Computed values

| Formula | Space group | System | Functional | Remark | Result |
|---|---|---|---|---|---|
| Zr2PdH2 | I4/mmm | r2SCAN structure | r²SCAN + SOC + Boltzmann transport with a constant mean free path | the same calculation in r2SCAN missed its lab check | 295 K Hall concentration (unsigned, from the mean Hall coefficient) 7.19 ×10²² cm⁻³; Hall mobility per nanometre of carrier mean free path (T = 295 K) 0.926 cm² V⁻¹ s⁻¹ |
| Si–N scission by H3PO4(aq) at Si(NH2)2-NH in cyclo-Si(NH2)2NH(SiH2NH)2 (Si3N4 cluster model) | - | with 3 extra explicit water molecules and 1 M etchant, via an associative route | LC-ωPBE-D3(BJ)/SMD//B3LYP-D4 | this method missed its lab check; the change with temperature is unreliable; ωB97M-V's Si-N barriers are far below those from measured etch rates | log₁₀(k_TST/s⁻¹) per bond (80 °C, [etchant] = 1 M) 10.6; log₁₀(k_TST/s⁻¹) per bond (160 °C, [etchant] = 1 M) 9.7 |
| near-interfacial V_O in an amorphous Al2O3/InGa3Zn2O8 bilayer, both layers amorphous | - | site with 1 Ga, 1 In and 1 Zn neighbors in amorphous InGa3Zn2O8, 4.9 Å away from interface 1 | DFT-HSE06 | one site in one model; the glass itself may hold the carrier; a lower structure may be missing; this method missed its lab check | (+2/0) charge transition level above the VBM of amorphous InGa3Zn2O8 2.71 eV; E_CBM(a-InGa3Zn2O8) − ε(+2/0) 0.15 eV; (+2/0) charge transition level above the VBM of amorphous Al2O3 2.48 eV; E_CBM(a-Al2O3) − ε(+2/0) 2.96 eV |
| gas-phase dissociative ionization e⁻ + Si(O)MeCl → SiMeCl⁺ + O + 2 e⁻ | - | - | PBE0-D3(BJ)//ωB97X-D3(BJ) | not checked against measurements | reaction threshold energy from thermochemistry at 0 K 14.42 eV |
| tantalum (Ta) | Im-3m | self-supporting film (orientation (110), thickness 1.4 nm), 6-monolayer film, J ∥ [001], 300 K | PBEsol + non-self-consistent spin-orbit coupling on rescaled r²SCAN geometries | not checked against measurements | width-normalized ballistic conductance at ΔE_F = -0.2 eV 31.5 G₀/nm; width-normalized ballistic conductance at ΔE_F = -0.1 eV 30.1 G₀/nm; width-normalized ballistic conductance at ΔE_F = +0.1 eV 29.4 G₀/nm; width-normalized ballistic conductance at ΔE_F = +0.2 eV 27.8 G₀/nm |
| trinickel aluminide (Ni3Al) | Pm-3m | V_Al–C complex, 6 Ni around C, vacancy creation plus C insertion, diamond and elemental Al reservoirs | DFT-r2SCAN | not checked against measurements; run without spin, though r2SCAN would give the crystal moments | solution energy without ZPE correction 3.29 eV |
| Ru(CH2CHCHCH2)(CO)2 + Si2H6 → Ru(CH2CHCHCH2)(SiH3)2(CO)2 (gas phase, oxidative addition) | - | - | PBE0-D3(BJ)//ωB97X-D3(BJ) | the same calculation in ωB97M-V missed its lab check on activation energies | ΔH‡(298 K) relative to separated reactants on the singlet surface -30.2 kJ mol⁻¹ |
| Cl solute at the (10-13)[1-210] symmetrical tilt grain boundary in hcp Ru | - | area per solute atom of 0.67 nm² | DFT-r2SCAN | this method missed its lab check | solute segregation energy to the lowest-energy site from a substitutional site in bulk Ru (negative if bound) -1.41 eV |
| Sc(Me-amd)2 adsorbed on Sc/Si-terminated ScSi(010) (axes c < a < b) | - | Me-amd: N,N'-dimethylacetamidinate | RPBE//rev-vdW-DF2 | the same calculation in rev-vdW-DF2 missed its lab check; the program warned about an electronic state | E_form using solid Sc and CH4, NH3 and H2 gases as references 7.27 eV |
| β-Si3N4(0001) with 6.0 NH2 and 6.0 NH per nm² | - | band of the N-C stretch of CH3 bonded to N (the 3rd highest in wavenumber of 3 such; 2 modes per cell) at the reacting site after the step N-H* + Hf(NEtMe)4 → N-Hf(NEtMe)3* + HNEtMe, 1.5 nm² cell | r²SCAN+rVV10 | not checked against measurements; the product may have lower forms | infrared band strength per cell for out-of-plane polarisation 2.7 km/mol |
| an extra Al atom in amorphous Ta50C25N25 | - | relaxed from the largest voids, mean over sites | DFT-r2SCAN | not checked against measurements; a learned potential made the glass; the glass settled further at some sites | dissolution energy relative to bulk Al 0.20 eV |
| RuI2⁺ formation from gaseous RuOI2⁺ by neutral loss of O | - | - | ωB97M-V//ωB97X-D3(BJ) | not checked against measurements; a ground state's spin is unsure | energy change on dissociation at 0 K 4.20 eV |
| the gas-phase silylation SiCl4 + SiHCl3 → Si2Cl6 + HCl | - | - | ωB97X-D3(BJ) | - | ΔS_r(T = 298 K, P = 1 bar) -13.3 J/(mol K); ΣZPE(products) − ΣZPE(reactants) -6.7 kJ mol⁻¹ |
| ZnF2(110) surface with one added formula unit of ZnF2 | - | added Zn atom (originally bonded to 5 F) carrying 1 Cl (the surface has 1 F fewer), 1.65 nm² surface cell | r²SCAN+rVV10 | - | atoms-in-molecules (AIM) Bader charge of Zn 1.41 e; Δz of the Zn atom (positive outward) 0.06 Å; shortest Zn–surface bond length 1.92 Å; number of surface bonds retained by the Zn atom 4 |
| F–Fe pair (neutral atoms, isolated) | - | state: lowest found, energy reference: free atoms | scalar-relativistic ωB97M-V | not checked against measurements | interaction potential at an internuclear distance of 1.5 Å -3.351 eV |
| elementary step SiI2OCH(CH2N(CH3)2)(CH3)* → SiI2* + dmap* over Ni-terminated δ-Ni2Si(100) in the b < a < c setting | - | dmap: 1-dimethylamino-2-propoxide | r²SCAN+rVV10//rev-vdW-DF2 | not checked against measurements; a bond is so stretched that an adsorbate may be little more than its pieces | reaction energy at infinite separation of the adsorbed species 0.26 eV |